Calculated properties

According to r²SCAN+SOC, InTlS2 [R-3m] (remark: The undoped crystal's own electrons and holes change the coefficient by 10 μV/K or more up to 10¹⁸ per cm³ at 900 K, and the second set's often at heavier doping and lower temperature too. Those values hang on the gap, and on giving electrons and holes the same relaxation time. r2SCAN usually makes a gap too narrow. HSE06 gives these bands a gap of 1.21 eV) has a 600 K intrinsic carrier concentration of 9.8e+15 cm^-3 and a 900 K intrinsic carrier concentration of 3.6e+17 cm^-3.

At the DFT-r2SCAN level, double perovskite OsYSr2O6 (evaluated at temperature T = 600 K) shows a wavenumber below which modes carry 50% of the heat in a polycrystal with 100 nm grains of 62 cm⁻¹ and a wavenumber below which modes carry 90% of the heat in a polycrystal with 100 nm grains of 215 cm⁻¹.